* am-InGaZnO4, Zn atom (neighbours O at 1.91, 2.03, 2.03 and 2.10 Å; H at 1.78 Å; nearest metal Zn at 2.93 Å; 1.78 Å from the defect) at interstitial H (charge 0; as H on metal; nearest metals Zn at 1.8 Å, Zn at 2.7 Å, Ga at 3.0 Å, Ga at 3.3 Å and Ga at 3.3 Å): r2SCAN (remark: a learned potential made the glass; this form is never the stable one in HSE06) net s spin on the atom (in its PAW sphere) -0.007 electrons, net p spin on the atom (in its PAW sphere) 0.011 electrons, net d spin on the atom (in its PAW sphere) 0.068 electrons